Computed values

We ran HSE06 ΔSCF on r2SCAN+rVV10 geometries on an N atom (in C6H18HfN3; bonded to 2 C and Hf; one of 3 alike) of the adsorbed product of the step Ge-H* + Hf(NMe2)4 → Ge-Hf(NMe2)3* + HNMe2 on H/Ge(111) (1 ML, one H on each top Ge) (coverage 0.80 per nm²) (remark: its lab check passed, but had no case like this; the product may have lower forms) and found that its N 1s core-level binding energy (CLBE, from the surface's pre-adsorption vacuum level, aligned to one measured peak) is 403.03 eV. When an N atom (in Cl4H3N2Si2; bonded to 2 H and N; donating an H bond to N) of the adsorbed product of the step N-Si(SiCl3)Cl2* + N2H4 → N-Si(SiCl3)Cl(NHNH2)* + HCl (earlier: Si2Cl6 binds at N-H and loses Cl as HCl; SiCl3 = trichlorosilyl) on β-Si3N4 (0001) facet functionalized with NH2 at 6.0/nm² and NH at 6.0/nm² (coverage 0.67 per nm²) is calculated with PBEsol ΔSCF on r2SCAN+rVV10 geometries (remark: its lab check passed, but had no case like this; the product may have lower forms), the N 1s core-level binding energy (CLBE, from the surface's pre-adsorption vacuum level, aligned to one measured peak) is 404.27 eV and the N 1s core-level shift with respect to the substrate line is 3.72 eV.